Simulation summary

DFT-r2SCAN predicts that Mo on In's site next to interstitial O in bixbyite In2O3 in Ia-3 (charge 0, C1 symmetry, local vibrational mode: the highest of 6) has a vibration angle of the defect's O atom from a ⟨110⟩ direction of 17 deg.
DFT-r2SCAN gives a silicon–vacancy defect pair (Si_In–Vac_P) in zinc-blende InP (charge 0, Cs symmetry, local vibrational mode: the 6th highest of 6, in a phonon gap) a vibration angle of the defect's Si atom from a ⟨110⟩ direction of 2 deg.